Calculations on the C_As–Te_As complex in CuAu-I ordered In0.5Ga0.5As (In and Ga in alternate (001) planes (the real alloy is mostly random), charge 0, atom: Te with 2 Ga at 2.74 to 2.85 Å and 2 In at 2.84 Å, part of the defect) with r²SCAN ΔSCF (remark: such values missed their lab check, which had only other elements; one k-point can split like atoms by about 0.3 eV) yield a Te 3d XPS chemical shift vs. Te on the As site (q = +1) of -0.33 eV, an initial-state Te 3d binding-energy shift with respect to the Te_As defect with charge +1 of -0.32 eV and a final-state component of the Te 3d CLS (vs. Te_As with q = +1) of -0.01 eV.